Simulation summary

crystal; symmetry; case; method; remark; migration energy along [100] [eV]; migration barrier in all three dimensions [eV]; dissolution energy of Ir at the rate-limiting saddle point (reference: bulk iridium) [eV]
Ti2CN; #141; Ir diffusing interstitially, an ordered alloy; PBEsol on r2SCAN geometries; not checked against measurements; 0.76; 1.09; 10.50